Calculated properties

According to r²SCAN, Ni₄O₅ (I4/m) has a density ρ of 6.11 g/cc, an energy relative to competing phases of 100 meV/atom, a cohesive energy of 4.68 eV atom⁻¹ and a DOS at EF of 0.44 per eV per atom.
According to GGA-PBE, Sc₂YO₄ (Cmcm) has a density ρ of 4.78 g/cc, an energy relative to competing phases of 40 meV/atom, a cohesive energy of 6.91 eV atom⁻¹ and a DOS at EF of 0.16 per eV per atom.
According to r²SCAN, RhNaO₃ (Pnma) has a density ρ of 5.46 g/cc, an energy relative to competing phases of 98 meV/atom, a cohesive energy of 4.04 eV atom⁻¹ and a DOS at EF of 0.45 per eV per atom.
At the r²SCAN level, Zr2NiAs (P21/m) shows a density ρ of 7.44 g/cc, a cohesive energy of 5.66 eV atom⁻¹ and a DOS at EF of 0.62 per eV per atom.
According to r²SCAN, Ni₂CsTe₂ (I4/mmm) has a density ρ of 6.20 g/cc, an energy relative to competing phases of 50 meV/atom, a cohesive energy of 3.37 eV atom⁻¹ and a DOS at EF of 0.74 per eV per atom.
At the r2SCAN+D3 level, LaSrO₂Br (Cmcm) shows a density ρ of 5.03 g/cc and an energy relative to competing phases of 24 meV/atom.
At the r2SCAN+rVV10 level, BaAuBi (F-43m) shows a density ρ of 9.13 g/cc, an energy relative to competing phases of 167 meV/atom, a cohesive energy of 3.61 eV atom⁻¹ and a DOS at EF of 0.02 per eV per atom.
According to r²SCAN, Be₃NiTi₂ (R-3m) has a density ρ of 4.44 g/cc, a cohesive energy of 4.55 eV atom⁻¹ and a DOS at EF of 0.82 per eV per atom.